First-principles data

Formula	Symmetry	System	Functional	Remark	Result
monoclinic hafnia	-	silicon–copper defect pair (Si_Hf–Cu_i), charge-state-specific ground-state geometry	HSE06	not checked against measurements	relaxation volume in charge state +2 with the Fermi level at the valence band maximum 0.0 Å3; relaxation volume in charge state +2 with the Fermi level at the conduction band minimum 0.2 Å3
4H-silicon carbide	P63mc	chlorine–vacancy defect pair (ClC–VC), charge-state-specific ground-state geometry	HSE06	not checked against measurements	relaxation volume in charge state +3 with the Fermi level at the valence band maximum 8.9 Å3; relaxation volume in charge state +3 with the Fermi level at the conduction band minimum 10.0 Å3; strain derivative of the defect formation energy, dE_f/dε, for biaxial tension in the (001) plane, q = +3, EF at the VBM -146 meV/%; dE_f/dε for uniaxial stress ∥ [100] (ε > 0 in tension, q = +3, EF = E_VBM, min. over orientations) -84 meV/%; max. dE_f/dε over orientations (uniaxial stress ∥ [100], tensile ε > 0, q = +3, EF = E_VBM) -45 meV/%